DFT results

r2SCAN+rVV10 gives diamond(100)-(2×1) whose dimer atoms each carry one H, with 4.0 HF adsorbed per nm² (1.01 nm² surface cell) (remark: a rebuilt layer, which a real surface needn't reach; from a provisional projection) a mean F-H ICOHP for added fluorine bonded to 1 H of -9.13 eV and a mean F-H bond order (ICOBI) for added F bonded to 1 H of 0.63.